Computed values

crystal; symmetry; system; theory; result
Ru₂LaGeP; I4mm, No. 107; -; PBEsol+DMFT; "maximum long-time d-shell magnetic moment in the paramagnetic phase 0.062 μB; maximum equal-time d-shell moment 1.455 μB; quasiparticle mass renormalization 1.073"
C40 TiSi2; P6222; Ta substituting for Ti, 16.7% Ta; PBEsol+DMFT; "maximum long-time d-shell magnetic moment in the paramagnetic phase 0.089 μB; maximum equal-time d-shell moment 1.635 μB"
Pt₄Rh₇Ru; P3̄m1, No. 164; -; PBEsol+DMFT; "maximum long-time d-shell magnetic moment in the paramagnetic phase 0.208 μB; maximum equal-time d-shell moment 1.614 μB"
W₄Nb(110) slab; C2/m, No. 12; d_slab = 4.2 Å; PBEsol+DMFT; "maximum long-time d-shell magnetic moment in the paramagnetic phase 0.098 μB; maximum equal-time d-shell moment 1.712 μB; quasiparticle mass renormalization 1.024"